First-principles data

At the GGA-PBEsol level, diffusion of the pair of substitutional Ti and a vacancy on Ru sites along the Σ5 (310)[001] symmetric tilt grain boundary in CsCl-type RuAl (remark: not checked against measurements; not relaxed in its magnetic state) shows an E_segr vs the same defect in bulk RuAl (<0 = bound) of -2.00 eV.